vdW-DF2 run on triclinic Sn2SeS (space group No. 2), periodic 2/2 multilayer finished: calculated E_g = 0.5 eV